First-principles data

formula	symmetry	functional	elastic constant C33 [GPa]	elastic constant C44 [GPa]	Poisson's ratio (Hill average)	longitudinal speed of sound in a polycrystal [km/s]	transverse speed of sound in a polycrystal [km/s]	elastic Debye temperature [K]
Al3AsSb2	P-3m1, no. 164	DFT (PBEsol)	111.7	39.56	0.334	4.619	2.308	277.7